{"formula": "c-BAs", "case": "cadmium replacing boron", "xc": "HSE", "distance from the Cd atom to its nearest neighbour, As (charge +1) [Å]": 2.35, "displacement of the Cd atom from the lattice site (charge +1) [Å]": 0.06, "distance from the Cd atom to its nearest neighbour, As (charge 0) [Å]": 2.35, "displacement of the Cd atom from the lattice site (charge 0) [Å]": 0.06}